DFT results

Crystal, Case, Functional, Remark, NQCC C_Q for Ga-71 [MHz]
"amorphous mixed oxide of indium, gallium and zinc in the atomic proportions 1:3:6", "Ga atom (bonded to 4 O; 3.75 Å from the defect) at interstitial H (charge +1; as a hydroxyl; nearest metals Ga at 2.4 Å, Zn at 2.4 Å, Ga at 2.6 Å, In at 2.9 Å and Ga at 3.1 Å)", LAK on r²SCAN geometries, such values missed their lab check; a learned potential made the glass, -24.1